MnAlSi in Fdd2 by DFT-r2SCAN => cell volume per atom 11.9 A^3/atom